First-principles data

| Crystal | Space group | Method | Remark | Mean electron mass [m_e] |
|---|---|---|---|---|
| Cs2Te5 | C2/m | r2SCAN meta-GGA | - | 0.32 |
| Zn2HfSnO6 | No. 146 | r²SCAN-L | - | 0.31 |
| Lu3InS6 | No. 146 | r2SCAN meta-GGA | - | 0.78 |
| ordered SnS0.25Se0.5Te0.25 | No. 25 | TASK | doubtful: the gap is so narrow that the bands may be inverted | 0.15 |
| Na2AgAsTe4 | No. 82 | r²SCAN+D3(BJ) | doubtful | 1.05 |
| ordered Mg0.25Cd0.25Zn0.5Te | No. 38 | r²SCAN+D3(BJ) | - | 0.13 |
| ordered BaScAgS2Te0.5Se0.5 | No. 38 | r²SCAN+D3(BJ) | - | 0.99 |
| CsRbCdZrO4 | No. 82 | r2SCAN meta-GGA | - | 0.51 |